{"formula": "(001) CuCl2 surface", "case": "top Cu atom (originally bonded to 4 Cl) carrying 1 hfac (the surface has 1 Cl fewer), surface area of 1.67 nm² per cell", "xc": "r²SCAN+rVV10", "remark": "a lower magnetic state may exist", "Bader charge of the Cu atom [e]": 1.12, "total net charge on the ligands (Bader) [e]": -0.61, "Δz of the Cu atom (positive outward) [Å]": 1.76, "shortest bond distance from the Cu atom to the surface [Å]": 2.24, "remaining back-bond count of the Cu atom to the surface": 3}
{"formula": "HfZrO4", "sg": "Pc", "case": "interstitial N, polar orthorhombic phase, Hf and Zr in alternate (001) planes, charge -2, spin 1/2, about C1 symmetry, nucleus: Hf with 8 O at 2.06 to 2.34 Å, 4.07 Å from the atom with the most spin", "xc": "PBEsol on HSE06 geometries", "remark": "this charge is never the stable one; the isotropic part lacks core polarization", "¹⁷⁷Hf Fermi contact hyperfine interaction [MHz]": 32.5, "dipolar ¹⁷⁷Hf hyperfine coupling constant T (A∥ = a_iso + 2T) [MHz]": 4.59}
{"formula": "one N atom replacing one O atom in a-InGaZnO4 cooled at a rate of 3 K ps⁻¹", "case": "O site, defect-free cell: d(O–Ga) = 1.85 Å, d(O–Zn) = 1.97, 2.14 Å, d(O–In) = 2.21 Å", "xc": "HSE06 (relaxed in HSE06)", "remark": "a learned potential made the glass; not checked against measurements, and a related check on crystals missed; one site in one model", "(-/0) defect level below the bottom of the conduction band [eV]": 1.01, "(-/0) defect level above the top of the valence band [eV]": 1.58}
{"formula": "amorphous 1:2:1 indium-gallium-zinc oxide", "case": "H atom (no metal; nearest O at 2.44 and 2.65 Å; H at 0.748 Å) at an O vacancy holding two H (charge +1; as H2; the missing O was bonded to 1 In, 1 Ga and 1 Zn; nearest metals Ga at 2.0 Å, Zn at 2.0 Å, In at 2.9 Å, Ga at 3.1 Å and Ga at 3.2 Å)", "xc": "HSE06 on r²SCAN geometries", "remark": "not checked against measurements; a learned potential made the glass; this form is never the stable one in HSE06", "¹H isotropic hyperfine coupling constant [MHz]": 39, "A_min(¹H) (hyperfine principal value of smallest magnitude) [MHz]": 36.3, "principal ¹H hyperfine coupling constant of intermediate magnitude [MHz]": 37.9, "A_max(¹H) (hyperfine principal value of largest magnitude) [MHz]": 42.8}
{"formula": "the reaction Mo(CH3C(CH2)(CH3)N)((CH3)3CN)* → Mo((CH3)3CN)* + CH3C(CH2)(CH3)N* on Si-terminated hexagonal MoSi2(10-11)", "xc": "harmonic transition-state theory on rev-vdW-DF2", "remark": "this method missed its lab check on barriers; the saddle has no imaginary mode on a rigid slab", "decadic logarithm of the forward rate coefficient in s⁻¹ at 200 °C": 0.5, "decadic logarithm of the forward rate coefficient in s⁻¹ at 300 °C": 2.7, "decadic logarithm of the forward rate coefficient in s⁻¹ at 400 °C": 4.3, "log10 of the reverse rate constant in s⁻¹ at 300 °C, per site at unit coverages": 3.3}
{"formula": "Ca-Hf co-doped wurtzite AlN with 4.17% Ca and 4.17% Hf on the cation sites", "case": "zero stress, one Al44Ca2Hf2N48 SQS supercell, coherent switching path through the planar layered-hexagonal structure", "xc": "LDA", "remark": "the same calculation in r2SCAN+rVV10 missed its lab check; real films switch at far lower fields", "intrinsic coercive field for forward switching, from the steepest slope of the energy path [MV/cm]": 23.3, "homogeneous-switching coercive field from the path's steepest slope, backward [MV/cm]": 23.0}
{"formula": "rock-salt tin monophosphide", "sg": "Fm-3m, no. 225", "case": "r2SCAN-relaxed structure", "xc": "r²SCAN + SOC + Boltzmann transport with a constant mean free path", "remark": "the same calculation in r2SCAN missed its lab check", "initial slope dρ_H/dB of the ordinary Hall resistivity at 295 K (negative if electron-like) [×10⁻¹⁰ m³/C]": -2.36}
{"formula": "reaction Ta(N(CH3)2)5* → Ta(N(CH3)2)4* + N(CH3)2* on N-terminated ε-TaN(10-11)", "xc": "r²SCAN+rVV10//rev-vdW-DF2", "remark": "this method puts whole depositions too far uphill", "ΔrE for separately adsorbed species [eV]": -2.53}
{"formula": "aqueous-phase deprotonation [Ti(OH)(H2O)5]³⁺ → [TiO(H2O)5]²⁺ + H⁺", "xc": "ωB97M-V/SMD//B3LYP-D4 with no outer waters and a literature proton hydration energy", "remark": "this method missed its lab check; the method's mean absolute error on like measurements is 4.1 log units", "pKa (25 °C)": -18.2, "standard reaction Gibbs energy at 25 °C [kJ/mol]": -103.9}
{"formula": "indium phosphide", "case": "Mo on the In site (Mo_{In}), defect charge +1, spin moment 2 μB, concentration 1·10²⁰ cm⁻³, neglecting scattering by free electrons and holes", "xc": "r²SCAN + T-matrix and Boltzmann transport", "remark": "this method missed its lab check on dopants that give free carriers; the defect's scattering is probably a little low; leaves out scattering by the defect's spin or reorientation", "κL at 200 K [W m-1 K-1]": 52.3, "κL at 400 K [W m-1 K-1]": 27.7, "κL at 600 K [W m-1 K-1]": 18.0}
{"formula": "antipolar orthorhombic (Pbca) ZrO2 with Ti on 3.12% of the cation sites", "case": "stress-free, one quasi-random Zr31TiO64 cell", "xc": "r²SCAN", "remark": "not checked against measurements", "ΔE vs. Pca2_1 [meV per formula unit]": -7.8}
{"formula": "wurtzite AlN with Lu on 16.7% of the cation sites", "case": "(0001) film at -1% biaxial strain, one quasi-random Al40Lu8N48 cell", "xc": "r²SCAN+rVV10", "effective CN of Al": 4.0, "average bond length of Al [Å]": 1.896, "effective CN of Lu": 4.0, "average bond length of Lu [Å]": 2.140, "effective CN of N": 3.8, "average bond length of N [Å]": 1.914}
{"formula": "β-ZrF4(100) with one added ZrF4 unit", "case": "reaction Zr(CH3)3* + F* + CH4(g) → Zr(CH3)4* + HF(g) at the added Zr atom (originally bonded to 6 F), 1.54 nm² cell", "xc": "RPBE//r²SCAN+rVV10", "remark": "not checked against measurements", "ligand uptake energy (negative = exothermic) [eV]": 2.75}
{"formula": "c-HfO2 (100) slab in vacuum (Fm-3m, 8 cation layers)", "case": "no adsorbates, symmetry imposed", "xc": "one-shot HSE06 on r²SCAN+rVV10 orbitals and geometries", "remark": "not checked against measurements", "relative energy of the parent bulk polymorph, referenced to bulk monoclinic P21/c [meV per cation]": 238.1}
{"formula": "initially bare Ni(100), after adsorbing 12.5 H per nm²", "case": "reaction H(g) → H(surface), 0.96 nm² cell", "xc": "r²SCAN+rVV10", "remark": "this method missed its lab check", "mean ΔE_rxn from zero up to this coverage [eV]": -2.95}
{"formula": "uncovered TiN(100) vs. amorphous Si3N4 functionalized with NH2 at 4.3/nm² and NH at 4.3/nm²", "case": "initial uptake of (2,4-dimethylpentadienyl)(ethylcyclopentadienyl)ruthenium after the inhibitor bis(dimethylamino)dimethylsilane (100 Pa; a layer with a one-molecule gap in each cell wherever it stays), under 10 Pa of precursor", "xc": "transition-state theory on rev-vdW-DF2//r²SCAN+rVV10 (no better than guessing on published processes)", "remark": "this method missed its lab check on sticking probabilities; first steps on ideal surfaces, not a film's selectivity; one patch of a glass that a learned potential made; the limits are for a further step that takes 1 s or no time; the slab has a lower form; this approach missed its lab check on selectivity; uptake on Si3N4 may be too low; uptake on TiN(100) is rough", "lower bound of log10 of the TiN(100)-to-Si3N4 uptake-rate ratio at 150 °C": 0.1, "lower bound of log10 of the TiN(100)-to-Si3N4 uptake-rate ratio at 250 °C": 3.3, "lower bound of log10 of the TiN(100)-to-Si3N4 uptake-rate ratio at 350 °C": 1.1, "upper limit of the base-10 logarithm of the uptake rate on TiN(100) relative to Si3N4 at 150 °C": 10.7, "upper limit of the base-10 logarithm of the uptake rate on TiN(100) relative to Si3N4 at 250 °C": 7.4, "upper limit of the base-10 logarithm of the uptake rate on TiN(100) relative to Si3N4 at 350 °C": 5.2}